* CoSn$_8$ (space group P-62m, #189): AM05 average volume per atom 24.3 Å3/atom